Relaxed structures from a DFT study of Si2Cl6 adsorbed on Si-terminated TaSi2(10-12) precovered with 6.5 Br per nm²

They can include metastable forms and reference structures, such as a clean host or a free molecule. Learned potentials proposed many of the starting structures, and made any amorphous part.

A slab (Br10Cl6Si62Ta27), relaxed in rev-vdW-DF2 with the first 45 atoms held:
105
Lattice="14.3049 0 0 -4.6427 10.6756 0 0 0 27.5" pbc="T T F"
Si 10.787 1.638 6
Si 6.519 2.264 6.038
Si -0.298 5.197 6
Si 9.74 5.822 6.038
Si 2.923 8.755 6
Si -1.344 9.381 6.038
Si 13.721 0.529 6.488
Si 2.636 4.087 6.488
Si 5.857 7.646 6.488
Ta 8.317 0.564 6.88
Si 4.068 1.101 6.86
Ta 11.538 4.123 6.88
Si 7.289 4.66 6.86
Ta 0.454 7.681 6.88
Si 10.509 8.218 6.86
Ta 0.257 3.004 7.31
Ta 3.478 6.563 7.31
Ta 6.698 10.121 7.31
Ta 1.67 0.107 7.74
Ta 4.891 3.665 7.74
Ta 8.112 7.224 7.74
Si 9.069 3.049 7.759
Si -2.015 6.607 7.759
Si 1.205 10.166 7.759
Si 12.182 1.921 8.132
Si 1.098 5.48 8.132
Si 4.319 9.038 8.132
Si 6.761 2.045 8.581
Si 2.493 2.671 8.62
Si 9.981 5.604 8.581
Si 5.714 6.229 8.62
Si -1.103 9.162 8.581
Si 8.935 9.788 8.62
Si 9.695 0.936 9.069
Si -1.389 4.494 9.069
Si 1.831 8.053 9.069
Si 0.042 1.508 9.442
Si 3.263 5.067 9.442
Si 6.483 8.625 9.442
Ta 4.291 0.971 9.461
Ta 7.512 4.53 9.461
Ta 10.733 8.088 9.461
Ta 10.536 3.411 9.891
Ta -0.548 6.97 9.891
Ta 2.672 10.528 9.891
Ta 11.957 0.52 10.283
Si 5.061 3.451 10.317
Ta 0.867 4.08 10.272
Si 8.28 7.018 10.325
Ta 4.085 7.64 10.273
Si -2.813 10.561 10.317
Si 8.184 2.322 10.691
Si 11.404 5.875 10.69
Si 0.31 9.432 10.691
Si 12.781 3.071 11.13
Si 1.687 6.643 11.136
Si 4.92 10.197 11.131
Si 2.654 2.444 11.226
Si 5.871 5.991 11.238
Si 9.09 9.576 11.329
Si 5.678 1.346 11.751
Si 8.874 4.919 11.784
Si -2.195 8.462 11.76
Ta 0.268 1.409 11.982
Ta 3.461 4.979 11.975
Ta 6.68 8.508 11.989
Si 10.415 1.862 12.162
Si -0.68 5.427 12.183
Si 2.546 8.983 12.167
Ta 3.311 0.248 12.39
Ta 6.531 3.788 12.427
Ta 9.756 7.336 12.433
Ta 7.952 0.82 12.796
Ta 11.173 4.371 12.794
Ta 0.081 7.939 12.814
Si 12.213 0.356 12.928
Si 1.122 3.916 12.886
Si 4.32 7.466 12.9
Si 4.17 2.796 13.095
Si 7.352 6.358 13.214
Si -3.668 9.894 13.291
Si 8.848 3.111 13.496
Si -2.264 6.688 13.516
Si 0.976 10.236 13.491
Si -1.161 2.899 13.726
Si 2.011 6.399 13.732
Si 5.217 9.935 13.73
Br 3.278 1.596 14.884
Br 6.221 4.955 14.904
Br 8.88 7.205 15.004
Br 6.8 0.478 15.291
Br 10.08 3.913 15.306
Br -1.058 7.564 15.311
Br -3.881 10.062 15.568
Br 2.406 5.903 15.939
Br 5.579 9.473 15.947
Br -0.764 2.724 15.971
Cl -0.615 10.185 17.869
Cl 4.945 3.167 17.963
Cl 8.148 2.219 18.126
Cl 2.507 9.243 18.577
Si 6.312 2.069 19.029
Si 0.977 10.481 19.131
Cl 6.452 2.83 20.923
Cl 0.39 10.037 21.04

A slab (Br10Cl6Si62Ta27), relaxed in rev-vdW-DF2 with the first 45 atoms held:
105
Lattice="14.3049 0 0 -4.6427 10.6756 0 0 0 27.5" pbc="T T F"
Si 10.787 1.638 6
Si 6.519 2.264 6.038
Si -0.298 5.197 6
Si 9.74 5.822 6.038
Si 2.923 8.755 6
Si -1.344 9.381 6.038
Si 13.721 0.529 6.488
Si 2.636 4.087 6.488
Si 5.857 7.646 6.488
Ta 8.317 0.564 6.88
Si 4.068 1.101 6.86
Ta 11.538 4.123 6.88
Si 7.289 4.66 6.86
Ta 0.454 7.681 6.88
Si 10.509 8.218 6.86
Ta 0.257 3.004 7.31
Ta 3.478 6.563 7.31
Ta 6.698 10.121 7.31
Ta 1.67 0.107 7.74
Ta 4.891 3.665 7.74
Ta 8.112 7.224 7.74
Si 9.069 3.049 7.759
Si -2.015 6.607 7.759
Si 1.205 10.166 7.759
Si 12.182 1.921 8.132
Si 1.098 5.48 8.132
Si 4.319 9.038 8.132
Si 6.761 2.045 8.581
Si 2.493 2.671 8.62
Si 9.981 5.604 8.581
Si 5.714 6.229 8.62
Si -1.103 9.162 8.581
Si 8.935 9.788 8.62
Si 9.695 0.936 9.069
Si -1.389 4.494 9.069
Si 1.831 8.053 9.069
Si 0.042 1.508 9.442
Si 3.263 5.067 9.442
Si 6.483 8.625 9.442
Ta 4.291 0.971 9.461
Ta 7.512 4.53 9.461
Ta 10.733 8.088 9.461
Ta 10.536 3.411 9.891
Ta -0.548 6.97 9.891
Ta 2.672 10.528 9.891
Ta 11.957 0.521 10.282
Si 5.061 3.451 10.317
Ta 0.866 4.08 10.272
Si 8.28 7.018 10.325
Ta 4.085 7.64 10.272
Si -2.814 10.561 10.316
Si 8.184 2.322 10.692
Si 11.404 5.875 10.691
Si 0.31 9.433 10.691
Si 12.781 3.071 11.131
Si 1.687 6.644 11.136
Si 4.92 10.197 11.131
Si 2.654 2.444 11.225
Si 5.87 5.99 11.236
Si 9.09 9.576 11.327
Si 5.679 1.346 11.751
Si 8.875 4.919 11.784
Si -2.194 8.462 11.759
Ta 0.267 1.41 11.981
Ta 3.46 4.979 11.975
Ta 6.681 8.507 11.987
Si 10.415 1.862 12.162
Si -0.68 5.428 12.185
Si 2.548 8.983 12.168
Ta 3.311 0.248 12.389
Ta 6.531 3.788 12.428
Ta 9.757 7.336 12.432
Ta 7.953 0.819 12.798
Ta 11.174 4.372 12.797
Ta 0.081 7.941 12.814
Si 12.213 0.356 12.927
Si 1.122 3.917 12.887
Si 4.323 7.467 12.899
Si 4.168 2.795 13.094
Si 7.352 6.356 13.213
Si -3.67 9.893 13.29
Si 8.848 3.11 13.496
Si -2.264 6.691 13.518
Si 0.977 10.237 13.49
Si -1.159 2.901 13.727
Si 2.014 6.404 13.732
Si 5.223 9.939 13.729
Br 3.271 1.593 14.876
Br 6.211 4.946 14.908
Br 8.873 7.197 15.001
Br 6.799 0.476 15.295
Br 10.078 3.907 15.31
Br -1.055 7.575 15.315
Br -3.889 10.06 15.564
Br 2.41 5.912 15.939
Br 5.603 9.457 15.934
Br -0.763 2.723 15.972
Cl 4.958 2.997 17.953
Cl -0.614 10.457 17.957
Cl 8.54 1.78 18.185
Cl 2.88 9.304 18.695
Si 5.048 1.232 18.994
Si 7.302 0.572 19.29
Cl 4.152 1.489 20.814
Cl 7.812 0.748 21.264

A slab (Br10Cl6Si62Ta27), relaxed in rev-vdW-DF2 with the first 45 atoms held:
105
Lattice="14.3049 0 0 -4.6427 10.6756 0 0 0 27.5" pbc="T T F"
Si 10.787 1.638 6
Si 6.519 2.264 6.038
Si -0.298 5.197 6
Si 9.74 5.822 6.038
Si 2.923 8.755 6
Si -1.344 9.381 6.038
Si 13.721 0.529 6.488
Si 2.636 4.087 6.488
Si 5.857 7.646 6.488
Ta 8.317 0.564 6.88
Si 4.068 1.101 6.86
Ta 11.538 4.123 6.88
Si 7.289 4.66 6.86
Ta 0.454 7.681 6.88
Si 10.509 8.218 6.86
Ta 0.257 3.004 7.31
Ta 3.478 6.563 7.31
Ta 6.698 10.121 7.31
Ta 1.67 0.107 7.74
Ta 4.891 3.665 7.74
Ta 8.112 7.224 7.74
Si 9.069 3.049 7.759
Si -2.015 6.607 7.759
Si 1.205 10.166 7.759
Si 12.182 1.921 8.132
Si 1.098 5.48 8.132
Si 4.319 9.038 8.132
Si 6.761 2.045 8.581
Si 2.493 2.671 8.62
Si 9.981 5.604 8.581
Si 5.714 6.229 8.62
Si -1.103 9.162 8.581
Si 8.935 9.788 8.62
Si 9.695 0.936 9.069
Si -1.389 4.494 9.069
Si 1.831 8.053 9.069
Si 0.042 1.508 9.442
Si 3.263 5.067 9.442
Si 6.483 8.625 9.442
Ta 4.291 0.971 9.461
Ta 7.512 4.53 9.461
Ta 10.733 8.088 9.461
Ta 10.536 3.411 9.891
Ta -0.548 6.97 9.891
Ta 2.672 10.528 9.891
Ta 11.951 0.521 10.272
Si 5.059 3.459 10.324
Ta 0.864 4.082 10.272
Si 8.271 7.003 10.317
Ta 4.094 7.638 10.283
Si -2.802 10.568 10.318
Si 8.184 2.317 10.689
Si 11.394 5.875 10.691
Si 0.32 9.438 10.693
Si 12.771 3.084 11.135
Si 1.699 6.639 11.132
Si 4.918 10.188 11.13
Si 2.648 2.432 11.235
Si 9.095 9.559 11.227
Si 5.869 6.018 11.329
Si 5.654 1.36 11.782
Si 8.89 4.904 11.758
Si -2.184 8.462 11.753
Ta 0.239 1.419 11.976
Ta 3.46 4.949 11.987
Ta 6.709 8.526 11.982
Si 10.405 1.869 12.186
Si -0.674 5.424 12.165
Si 2.55 8.98 12.162
Ta 3.308 0.231 12.43
Ta 6.537 3.777 12.428
Ta 9.754 7.364 12.391
Ta 7.953 0.814 12.793
Ta 11.165 4.383 12.812
Ta 0.09 7.934 12.801
Si 12.206 0.356 12.887
Si 1.1 3.91 12.901
Si 4.349 7.475 12.928
Si -3.696 9.908 13.096
Si 4.131 2.799 13.211
Si 7.414 6.334 13.291
Si 8.82 3.133 13.517
Si -2.238 6.678 13.493
Si 0.979 10.227 13.494
Si -1.212 2.842 13.729
Si 2.006 6.38 13.733
Si 5.279 10.018 13.726
Br 2.971 1.403 14.902
Br 9.728 8.707 14.897
Br 5.65 3.632 14.992
Br 6.863 0.349 15.291
Br 10.029 4.029 15.309
Br -1.055 7.574 15.309
Br 7.182 6.496 15.566
Br -0.827 2.339 15.932
Br 2.388 5.92 15.949
Br 5.665 9.85 15.975
Cl -0.375 10.173 17.863
Cl 7.907 2.492 18.011
Cl 4.693 3.237 18.585
Cl 2.741 9.402 18.782
Si 6.3 2.147 19.239
Si 1.1 10.53 19.246
Cl 6.795 2.729 21.138
Cl 0.398 10.014 21.098

A slab (Br10Cl6Si62Ta27), relaxed in rev-vdW-DF2 with the first 45 atoms held:
105
Lattice="14.3049 0 0 -4.6427 10.6756 0 0 0 27.5" pbc="T T F"
Si 10.787 1.638 6
Si 6.519 2.264 6.038
Si -0.298 5.197 6
Si 9.74 5.822 6.038
Si 2.923 8.755 6
Si -1.344 9.381 6.038
Si 13.721 0.529 6.488
Si 2.636 4.087 6.488
Si 5.857 7.646 6.488
Ta 8.317 0.564 6.88
Si 4.068 1.101 6.86
Ta 11.538 4.123 6.88
Si 7.289 4.66 6.86
Ta 0.454 7.681 6.88
Si 10.509 8.218 6.86
Ta 0.257 3.004 7.31
Ta 3.478 6.563 7.31
Ta 6.698 10.121 7.31
Ta 1.67 0.107 7.74
Ta 4.891 3.665 7.74
Ta 8.112 7.224 7.74
Si 9.069 3.049 7.759
Si -2.015 6.607 7.759
Si 1.205 10.166 7.759
Si 12.182 1.921 8.132
Si 1.098 5.48 8.132
Si 4.319 9.038 8.132
Si 6.761 2.045 8.581
Si 2.493 2.671 8.62
Si 9.981 5.604 8.581
Si 5.714 6.229 8.62
Si -1.103 9.162 8.581
Si 8.935 9.788 8.62
Si 9.695 0.936 9.069
Si -1.389 4.494 9.069
Si 1.831 8.053 9.069
Si 0.042 1.508 9.442
Si 3.263 5.067 9.442
Si 6.483 8.625 9.442
Ta 4.291 0.971 9.461
Ta 7.512 4.53 9.461
Ta 10.733 8.088 9.461
Ta 10.536 3.411 9.891
Ta -0.548 6.97 9.891
Ta 2.672 10.528 9.891
Ta 11.957 0.521 10.282
Si 5.061 3.451 10.318
Ta 0.866 4.08 10.272
Si 8.28 7.018 10.325
Ta 4.085 7.64 10.272
Si -2.814 10.561 10.316
Si 8.184 2.322 10.692
Si 11.404 5.875 10.691
Si 0.31 9.432 10.691
Si 12.781 3.071 11.131
Si 1.687 6.644 11.136
Si 4.92 10.197 11.131
Si 2.654 2.444 11.225
Si 5.87 5.99 11.236
Si 9.09 9.576 11.327
Si 5.678 1.346 11.751
Si 8.875 4.918 11.784
Si -2.195 8.462 11.759
Ta 0.267 1.41 11.981
Ta 3.46 4.979 11.975
Ta 6.681 8.507 11.988
Si 10.415 1.862 12.162
Si -0.68 5.428 12.185
Si 2.547 8.983 12.168
Ta 3.31 0.248 12.389
Ta 6.53 3.788 12.429
Ta 9.757 7.336 12.432
Ta 7.953 0.819 12.798
Ta 11.173 4.372 12.797
Ta 0.081 7.94 12.814
Si 12.213 0.356 12.927
Si 1.122 3.918 12.887
Si 4.322 7.467 12.899
Si 4.168 2.795 13.094
Si 7.352 6.356 13.213
Si -3.671 9.893 13.29
Si 8.848 3.11 13.496
Si -2.264 6.691 13.518
Si 0.976 10.237 13.49
Si -1.159 2.901 13.727
Si 2.014 6.404 13.732
Si 5.223 9.939 13.73
Br 3.271 1.593 14.876
Br 6.21 4.943 14.909
Br 8.872 7.197 15.001
Br 6.798 0.476 15.294
Br 10.078 3.907 15.31
Br -1.055 7.574 15.315
Br -3.89 10.059 15.564
Br 2.41 5.912 15.94
Br 5.599 9.459 15.936
Br -0.763 2.723 15.972
Cl -0.598 10.426 17.931
Cl 4.896 2.987 17.982
Cl 8.505 1.802 18.17
Cl 2.895 9.322 18.748
Si 5.022 1.209 18.997
Si 7.287 0.599 19.302
Cl 4.105 1.412 20.815
Cl 7.796 0.828 21.271
